formula & system & theory & remark & result \\
\hline
adsorbate-free Si(100) with buckled Si-Si dimers in a p(2×2) arrangement & C atom (in C3H9Si; bonded to 3 H and Si; one of 3 alike) of reacted SiMe3F (split into C3H9Si (on Si) and F (on Si)), surface coverage 0.85 nm⁻² & PBEsol ΔSCF on r²SCAN+rVV10 geometries & its lab check passed, but had no case like this; other products may be lower & C 1s XPS binding energy referred to the vacuum level of the surface before adsorption and calibrated to a single measured peak 289.06 eV \\
α-cristobalite SiO2(101) with 4.9 single silanols per nm² & C atom (in C12H33N4Ti; bonded to 2 H, N and C; C-N 1.49 Å, C-C 1.52 Å) of reacted Ti(NEtMe)4 (turned into C12H33N4Ti (with H from the slab, on O)), coverage 0.61 per nm² & PBEsol ΔSCF on r²SCAN+rVV10 geometries & its lab check passed, but had no case like this; other products may be lower & C 1s XPS binding energy referred to the vacuum level of the surface before adsorption and calibrated to a single measured peak 291.27 eV \\
bare (100) face of TiN & C atom (bonded to 3 H and C) of intact adsorbed SiMe3(OEt), surface coverage 0.86 nm⁻² & PBEsol ΔSCF on r²SCAN+rVV10 geometries & its lab check passed, but had no case like this; the hole is probably overscreened in this small cell & C 1s core-level binding energy relative to E_F (calibrated against one experimental peak) 286.26 eV \\
OH-terminated m-HfO2(-111) (terminal OH: 2.3 nm⁻², bridging OH: 2.3 nm⁻²) & C atom (bonded to 3 H and Ga; C-Ga 1.99 Å; one of 2 alike) of intact adsorbed GaMe3, surface coverage 0.76 nm⁻² & PBEsol ΔSCF on r²SCAN+rVV10 geometries & its lab check passed, but had no case like this & C 1s XPS binding energy referred to the vacuum level of the surface before adsorption and calibrated to a single measured peak 288.39 eV \\
non-crystalline Al2O3 carrying 7.2 fluorine atoms per nm² of surface & C atom (bonded to O and 2 C; one of 2 alike) of intact adsorbed acetylacetone (enol), surface coverage 0.90 nm⁻² & r²SCAN ΔSCF on r²SCAN+rVV10 geometries & its lab check passed, but had no case like this; one small patch, and a learned potential made the glass; the surface is metastable, as it has a lower form; less sure, as electrons probably drifted into a level that the hole pulls down & C 1s XPS binding energy referred to the vacuum level of the surface before adsorption and calibrated to a single measured peak 293.94 eV \\
bare Ir(111) & C atom (bonded to 3 H and Si; one of 3 alike) of intact adsorbed SiMe3Cl, coverage 0.98 per nm² & RPBE ΔSCF on r²SCAN+rVV10 geometries & its lab check passed, but had no case like this; at best metastable, as a reacted form is lower & C 1s core-level binding energy relative to E_F (calibrated against one experimental peak) 283.96 eV \\
Si-terminated bare CoSi2(111) surface (outermost trilayer Si-Co-Si) & C atom (bonded to 3 H and C; one of 2 alike) of intact adsorbed HNEt2, surface coverage 0.91 nm⁻² & RPBE ΔSCF on r²SCAN+rVV10 geometries & its lab check passed, but had no case like this; the hole is probably overscreened in this small cell & C 1s core-level binding energy relative to E_F (calibrated against one experimental peak) 285.39 eV \\
clean Ru(0001) surface & C atom (bonded to 3 H and N; one of 6 alike) of intact adsorbed SiH(NMe2)3, surface coverage 0.99 nm⁻² & RPBE ΔSCF on r²SCAN+rVV10 geometries & its lab check passed, but had no case like this; at best metastable, as a reacted form is lower & C 1s core-level binding energy relative to E_F (calibrated against one experimental peak) 285.79 eV \\
gaseous (tert-butyl)phosphine (PH2(tBu)) & C atom (bonded to 3 H and C; one of 3 alike), isolated molecule & HSE06 ΔSCF on r²SCAN+rVV10 geometries & - & carbon 1s ionisation energy referred to the vacuum level and calibrated against one measured line 290.54 eV; E_B(C 1s) − E_B(C 1s of C bonded to 4 H in gas-phase CH4) -0.30 eV \\
clean Mo(110) surface & C atom (bonded to O and W, and to 3 Mo of the surface; C-O 1.26 Å, C-W 2.23 Å, C-surface Mo 2.08 to 2.60 Å) of intact adsorbed W(CO)6, surface coverage 0.89 nm⁻² & PBEsol ΔSCF on r²SCAN+rVV10 geometries & its lab check passed, but had no case like this; partly dissociated, with a bond stretched by over 18% & C 1s core-level binding energy relative to E_F (calibrated against one experimental peak) 285.12 eV \\
bare RuAl(110) & C atom (in C6H18N3Si; bonded to 3 H and N; one of 6 alike) of reacted SiH(NMe2)3 (split into C6H18N3Si (on Ru) and H (on Ru)), coverage 1.00 per nm² & PBEsol ΔSCF on r²SCAN+rVV10 geometries & its lab check passed, but had no case like this; other products may be lower; the hole is probably overscreened in this small cell; a charge-transfer final state, so the main line may lie higher & C 1s core-level binding energy relative to E_F (calibrated against one experimental peak) 285.85 eV \\
clean Cu(111) surface & C atom (bonded to 2 H and 2 C) of intact adsorbed EtCOOH, surface coverage 1.14 nm⁻² & RPBE ΔSCF on r²SCAN+rVV10 geometries & its lab check passed, but had no case like this; the hole is probably overscreened in this small cell; a charge-transfer final state, so the main line may lie higher & C 1s core-level binding energy relative to E_F (calibrated against one experimental peak) 286.21 eV \\
bare Rh(111) & C atom (bonded to 3 H and C; C-C 1.50 Å) of intact adsorbed acetylacetone (enol), coverage 1.01 per nm² & r²SCAN ΔSCF on r²SCAN+rVV10 geometries & its lab check passed, but had no case like this & C 1s core-level binding energy relative to E_F (calibrated against one experimental peak) 284.51 eV \\